[LDA] Sc4Ag4Al3In intermetallic in Imm2 (remark: doubtful: it includes the strain energy of another functional's geometry): energy of mixing from ScAgIn and ScAgAl in the P-6m2 structure = 2.371 meV/atom